Calculated properties

With PBEsol, we obtain for substitutional Ti on the Al site at the Σ3 (111)[11̄0] symmetric tilt grain boundary of CsCl-type RhAl (area per solute atom of 0.61 nm²) (remark: not checked against measurements; the fracture surfaces are metastable) a Rice-Wang change in the work of separation per solute atom (negative if embrittling) (solute at its most stable site on either fracture surface) of -0.46 eV. With PBEsol, we obtain for Th at the Σ9 (221)[1-10] symmetric tilt grain boundary in fcc Ir (one solute atom per 0.89 nm²) (remark: only its sign in r2SCAN was checked against measurements) a Rice-Wang change in the work of separation per solute atom (negative if embrittling) (solute left where the cleavage finds it) of -1.95 eV. With RPBE, we obtain for a Si_Ru substitutional defect at the Σ9 (221)[11̄0] symmetric tilt GB in RuAl (CsCl type) (area per solute atom of 0.80 nm²) (remark: not checked against measurements) a Rice-Wang change in the work of separation per solute atom (negative if embrittling) (solute at its most stable site on either fracture surface) of -1.05 eV. Calculations on B solute at the Σ5(210)[001] STGB in bcc Mo (area per solute atom of 0.89 nm²) with RPBE (remark: only its sign in r2SCAN was checked against measurements) yield a Rice-Wang change in the work of separation per solute atom (negative if embrittling) (solute left where the cleavage finds it) of 0.37 eV. Calculations on Si at the Rh/β-Si₃N₄ coincidence phase boundary, (111) plane of Rh against (0001) plane of β-Si₃N₄ (one impurity atom per 1.56 nm², near-coincidence match of 25:3 surface cells, in-plane rotation 30°, misfit accommodated by straining Si₃N₄ 2% and 2%) with PBEsol (remark: the same calculation in r2SCAN missed its lab check; an idealized interface, with no sites tried inside the Si3N4) yield a Rice-Wang change in the work of separation per solute atom (negative if embrittling) (solute on the Rh fracture surface) of 0.24 eV. With r2SCAN, we obtain for interstitial F at the tetragonal MoSi₂(110)/Si-terminated 3C-SiC(111) coincidence interface (one impurity atom per 0.71 nm², near-coincidence match of 4:9 surface cells, in-plane rotation 0.1°, misfit accommodated by straining SiC -2% and -2.3%) (remark: this method missed its lab check; an idealized interface, with no sites tried inside the SiC; includes a transfer of charge that parted faces wouldn't have) a Rice-Wang change in the work of separation per solute atom (negative if embrittling) (solute on the SiC fracture surface) of -3.39 eV and a change in the work of separation per area (solute on the SiC fracture surface) of -0.77 J/m². With r2SCAN, we obtain for Bi-doped Σ7 (321)[1̄11] symmetric tilt grain boundary in fcc Al (area per solute atom of 1.19 nm²) (remark: only its sign was checked against measurements) a Rice-Wang change in the work of separation per solute atom (negative if embrittling) (solute left where the cleavage finds it) of -0.84 eV and a change in the work of separation per area (solute left where the cleavage finds it) of -0.11 J/m². Calculations on Mo in hcp Ru at the symmetric tilt grain boundary with boundary plane (112̄2) and rotation axis [11̄00] (area per solute atom of 0.95 nm²) with PBEsol (remark: only its sign in r2SCAN was checked against measurements) yield a Rice-Wang change in the work of separation per solute atom (negative if embrittling) (solute left where the cleavage finds it) of 0.18 eV.